Computed values

| Crystal | Symmetry | Case | Functional | Remark | Result |
|---|---|---|---|---|---|
| zinc-blende Ge0.5Si0.5 | - | Mn incorporated on the Ge sublattice (Mn_Ge) | r2SCAN with HSE06 band edges | unreliable, as a larger cell changes the relaxation energy greatly; this method missed its lab check on levels | ⟨ħω⟩ (h⁺ capture, initial q = -1) 31 meV |
| tetragonal LaPt2Si2 | P4/nmm | r²SCAN geometry | r2SCAN + SOC + Boltzmann transport with a constant mean free path | not checked against measurements | orbital MR (B ⊥ I, Bλ = 100 T nm, three-axis average) 2.0 %; orbital MR (B ⊥ I, Bλ = 1000 T nm, three-axis average) 57 %; orbital contribution to the longitudinal magnetoresistance at Bλ = 100 T nm, averaged over x, y and z 0.87 %; orbital contribution to the longitudinal magnetoresistance at Bλ = 1000 T nm, averaged over x, y and z 18 % |
| monoclinic InGaZnO4 | P2/m | F interstitial defect adjacent to Si incorporated on the Ga sublattice (F_i–Si_Ga), Ga and Zn ordered in rows, charge +1, spin 1/2, about C1 symmetry, nucleus: Ga with 5 O at 1.87 to 2.13 Å, 3.58 Å from the atom with the most spin | r2SCAN on HSE06 geometries | a lower, rearranged state exists | nuclear quadrupole coupling constant (NQCC) of gallium-69 6.60 MHz; atomic spin population (Voronoi partitioning) 0.001 electrons |
| the aqueous cleavage of the Si-Si bond of Si(SiH3)F2-SiH3 (a cluster model of silicon) by water | - | 3 further explicit waters, in pure water, an alternative to the lowest path found, associative path | ωB97M-V/SMD//B3LYP-D4 | this method missed its lab check | free energy of activation ΔG_act (25 °C, max. rise from reactants or any prior minimum) 81.4 kJ mol⁻¹ |
| otherwise H-covered Ge(110) | - | band of the Ge-H stretch of GeH bonded to three Ge (mixed with the Si-H stretch of SiH bonded to Ge; one mode per cell) at the reacting site after the step SiH3* → SiH* + H2(g) (at two bonded surface atoms (Ge-SiH3 and Ge-H)), 1.4 nm² cell | GGA-PBEsol | the product may have lower forms | mean length of the bonds involved in the stretch 1.547 Å |
| W interstitial in a-Pd80Si20 | - | largest interstitial voids as initial sites, relaxed, arithmetic mean over sites | PBEsol on r2SCAN geometries | not checked against measurements; a learned potential made the glass | formation energy in the W-rich limit (bulk W reference) 1.21 eV; E_sol(TS) of the lowest-barrier hop, ref. bulk W 2.27 eV |
| free pair of neutral magnesium and potassium atoms | - | b = 0 trajectory on the lowest electronic state found, as a function of relative translational energy | scalar-relativistic CCSD(T) | not checked against measurements | closest-approach distance at 1 eV 2.628 Å; closest-approach distance at 3 eV 2.139 Å; closest-approach distance at 10 eV 1.598 Å; closest-approach distance at 30 eV 1.254 Å; closest-approach distance at 100 eV 0.905 Å; closest-approach distance at 300 eV 0.626 Å |
| elementary step TiCl4(ads) + H(ads) → TiCl3(ads) + HCl(ads) on the Al-terminated (110) surface of Al3Ti | - | - | RPBE//rev-vdW-DF2 | - | reaction barrier referenced to the separately adsorbed reactants 1.62 eV |
| Si2 adsorbed on Al/Ir-terminated IrAl(110) | - | - | optB88-vdW//rev-vdW-DF2 | the same calculation in rev-vdW-DF2 missed its lab check | formation energy relative to SiH4(g) and H2(g) -0.74 eV |
| fragmentation of adsorbed TiI4 into adsorbed TiI3 and one iodine adatom on the Si-terminated (111) face of C54 TiSi2 precovered with titanium at an areal density of 17.6 atoms/nm² | - | cell cross-section 1.36 nm^2 | RPBE//rev-vdW-DF2 | the clean surface's value is doubtful | difference in gas-referenced transition-state energy between the covered and clean surfaces (covered − clean) -4.68 eV |
| bare Mo(110) | - | reaction MoCl5 → MoCl4* + Cl* at a full inhibitor layer of CF3COOH (bound by CF3COOH → C2OF3* + O* + ½ H2; 3.9 per nm²), 1.54 nm² cell | rev-vdW-DF2//r2SCAN+rVV10 | not checked against measurements; from a constrained structure, not a true saddle; the inhibitors move aside, over an unknown barrier | transition-state level, with the zero of energy at the separated reactants -0.31 eV |
| wurtzite GaN alloyed with Ca and Hf at 16.7% and 16.7% of the cation sites, respectively | - | (0001) film, in-plane biaxial strain -2%, a single quasi-random Ga32Ca8Hf8N48 configuration | HSE06 on r2SCAN+rVV10 geometries | this method missed its lab check | calculated band gap (counting any defect levels) 2.53 eV |
| cubic Ni3Al | Pm-3m | B interstitial defect (B_i), B in its ground-state site, adjacent to 6 Ni, reference state: alpha-rhombohedral boron | r²SCAN | not checked against measurements; run without spin, though r2SCAN would give the crystal moments | solution energy E_sol excluding zero-point energy -0.86 eV |
| freestanding (112)-oriented tetragonal ZrO2 (P42/nmc) thin film with a thickness of 6 cation layers | - | hkl relative to a 3.6 Å × 3.6 Å × 5.2 Å cell, unpassivated, symmetry enforced | r2SCAN+rVV10 | not checked against measurements; keeps its phase only while its symmetry is held; the k-mesh can miss a band edge | mean IE of the two faces 5.55 eV; mean of the top- and bottom-surface EAs 1.62 eV; calculated band gap (counting any surface states) 3.93 eV |
| clean rutile-SnO2(110) slab | - | surface Sn atom (bonded to 5 O, and to O of the adsorbate; 1.4 Å below the adsorbate-free surface's top heavy atom) beside the adsorbed product of the step MoO2Cl2 → MoO2Cl* + Cl*, surface coverage 0.78 nm⁻² | r2SCAN on r2SCAN+rVV10 geometries | the product may have lower forms | Bader charge on Sn in the ground state 2.55 e; atoms-in-molecules (AIM) charge on Sn with the core vacancy present and its charge counted 2.85 e |
| a bilayer of α-In2Se3-type In2S3 (fourfold side down) in AbBcA BaAcB stacking | - | sites lettered from the bottom, anions in capitals | r2SCAN+rVV10 | not checked against measurements; rough, as the gap is nearly or fully closed; a layer's own planes slip at some shifts, so it may keep its form only by symmetry | ΔV (top vacuum − bottom vacuum) -3176.5 mV; net number of electrons transferred per unit area from the lower layer to the upper layer -2.74 ×10¹² cm⁻² |
| gas-phase electron-impact dissociative ionization e + HfOCl2 → HfOCl⁺ + Cl + 2e | - | - | ωB97M-V//ωB97X-D3(BJ) | not checked against measurements | thermodynamic energy threshold E_thr at 0 K 12.67 eV |
| SiGe (F-43m) at 6.25% In occupancy of the Ge site (1.5×10²¹ In atoms per cm³) | - | atomically ordered alloy, neutral dopants on a regular lattice, r2SCAN cell of the dopant-free crystal, SOC off | r²SCAN | not checked against measurements | doping shift ΔE_v of the lowest-energy component of the split VB edge -0.972 eV; weight of the lowest split VBM level in the spectral function 9 %; doping-induced shift of the second-lowest sublevel of the split valence band edge 0.257 eV; spectral weight of the second-lowest VBM-derived level 88 % |
| amorphous Ga-Zn oxide (Ga:Zn = 1:1) | - | O atom (neighbours Ga at 1.82 Å (which has 4 O), Zn at 1.97 Å (3 O), Zn at 1.98 Å (4 O); 2.76 Å from the defect) at interstitial H (charge -1; as H on metal; nearest metals Zn at 1.7 Å, Zn at 1.9 Å, Ga at 2.4 Å, Ga at 3.2 Å and Zn at 3.3 Å) | LAK on r2SCAN geometries | such values missed their lab check; a learned potential made the glass; usually not the lowest form at this charge | electric quadrupole coupling constant C_Q of the O-17 nucleus 3.84 MHz; EFG asymmetry parameter η 0.43 |
| CH2F2 adsorbed on α-cristobalite SiO2(101) with 2.4 OSiMe3 and 2.4 OH per nm² | - | coverage 0.61 per nm², intact | rev-vdW-DF2//r2SCAN+rVV10 | not checked against measurements; one of several forms of this termination | adsorption energy, negative when adsorption is favourable -0.39 eV |
| the aqueous oxidation of the Ge-H bond of GeH(GeH3)2-H (a cluster model of germanium) by H2O2 with NH3 | - | 3 further explicit waters, etchant at 1 mol/L, its parts already together, one-step oxidation | ωB97M-V/C-PCM//B3LYP-D4 | this method missed its lab check | Gibbs free energy of the reactant complex relative to the separated reactants at 25 °C 41.4 kJ mol⁻¹; ΔG of the product complex vs. separated reactants (25 °C) -316.4 kJ mol⁻¹ |
| amorphous HfO2 surface with an OH density of 6.7 nm⁻² | - | reaction O-H* + MoO2Br2 → O-MoOBr2(OH)*, simulation cell cross-section 1.19 nm² | r2SCAN+rVV10 | this method missed its lab check on barriers; one patch of a glass that a learned potential made | activation energy E_a referenced to the adsorbed state 0.56 eV; transition-state level, with the zero of energy at the separated reactants -1.46 eV |
| hexagonal Y5Pt3 | P63/mcm | r²SCAN geometry | HSE06 + Boltzmann transport with a constant mean free path | the same calculation in r2SCAN missed its lab check; the mean Hall coefficient's sign depends on the scattering that is assumed; so anisotropic that a polycrystal's value can lie far from the mean | single-band carrier concentration at 295 K from the absolute value of the mean R_H 3.74 ×10²² cm⁻³; μ_H(295 K) per nm of mean free path 0.834 cm²/(V s) |
| the gas-phase dissociation GeCl3(OSiMe3)⁻ → GeCl3⁻ + OSiMe3 | - | - | ωB97M-V//ωB97X-D3(BJ) | not checked against measurements | dissociation energy at 0 K 2.19 eV |
| glassy MgAl2O4 | - | reaction Al-O + H2O → Al-OH + H-O of one molecule with one Al-O bond, lowest value found among bonds of this type | rev-vdW-DF2 on r2SCAN+rVV10 geometries | the same calculation in r2SCAN+rVV10 missed its lab check on reaction energies; a learned potential made the glass; the search is unsure in glasses with a metal; the attacked bond doesn't fully break; includes a lasting rearrangement of the glass | E(product) − E(empty glass) − E(free molecule) -0.92 eV |
| Al2O3 | - | primary knock-on oxygen atom, structure: corundum, PKA coordination: 4 Al, cell: 190 atoms, temperature: 0 K, recoil angle to [10-10]: ~3°, angle from head-on to a bonded neighbor: 39°, impact parameter: 0.2 Å (O atom 2.9 Å ahead) | r2SCAN molecular dynamics | - | highest kinetic energy reached by any atom except the primary knock-on atom after a recoil of 35.7 eV 5.2 eV; highest kinetic energy reached by any atom except the primary knock-on atom after a recoil of 42.8 eV 8.6 eV; highest kinetic energy reached by any atom except the primary knock-on atom after a recoil of 51.4 eV 13.2 eV; highest kinetic energy reached by any atom except the primary knock-on atom after a recoil of 56.3 eV 16.1 eV; highest kinetic energy reached by any atom except the primary knock-on atom after a recoil of 61.6 eV 19.4 eV |
| *CH2OH → *CH2 + *OH on the Si-terminated (110) facet of Mo5Si3 | - | - | rev-vdW-DF2 | this method missed its lab check | activation energy (E_a) relative to the adsorbed reactant state 0.44 eV |
| non-crystalline Ga2O3 | - | Ga atom (bonded to 5 O at 1.88 to 2.17 Å), melt-quench model no. 3, without defects | HSE06 on r2SCAN geometries | such values missed their lab check; a learned potential made the glass | ⁷¹Ga C_Q 14.1 MHz |
| amorphous 1:1:2 indium-gallium-zinc oxide | - | Ga atom (bonded to 4 O; 3.21 Å from the defect) at an O vacancy holding one H (charge +1; as H on metal; the missing O was bonded to 1 Ga and 2 Zn; nearest metals Zn at 1.7 Å, Zn at 1.8 Å, Ga at 2.6 Å, Zn at 3.1 Å and Ga at 3.2 Å) | r²SCAN | not checked against measurements; a learned potential made the glass; without the cell's charged background, about 0.2 eV higher per unit of positive charge; with the core hole its sign may differ | initial-state Ga 1s core-level binding energy shift relative to the Ga average in the defect-free film -0.02 eV; initial-state Ga 1s core-level binding energy shift relative to the same atom in the defect-free structure 0.06 eV |
| N2O adsorbed on Si(111) with monolayer CH3 termination of the top Si atoms | - | molecular adsorption, coverage 0.87 nm⁻² | r2SCAN+rVV10 | at best metastable, as a reacted form is lower in r2SCAN+rVV10 | shortest non-bonded adsorbate N to surface H distance 2.71 Å; largest change in N-O bond length on adsorption 0.001 Å; largest change in d(N–N) from the free to the adsorbed molecule 0.000 Å |
| Rh cluster with 3 atoms on θ-TaN(0001), the next N sites being fully occupied by NH | - | not reacted with the substrate | GGA-PBEsol | the same calculation in r2SCAN+rVV10 missed its lab check; rests on an intact structure that is metastable against reacting with the surface; an idealized termination | energy of the heaped or upright form less the flat-lying form -0.83 eV |
| electron-impact fragmentation of WF4(NH2) gas into the positive ion WF4⁺ and the negative ion NH2⁻ | - | - | B2GP-PLYP-D3(BJ)//ωB97X-D3(BJ) | not checked against measurements | thermodynamic energy threshold E_thr at 0 K 11.97 eV |